Computed values

Calculations on Hf2RhAu (P4/mmm) (in the Hf2RhZn lattice) with HSE06 hybrid DFT yield a N(E) within ~0.2 eV of E_F of 0.689 states/eV per atom and a Fermi velocity averaged over the Fermi surface of 5.747 10⁵ m/s.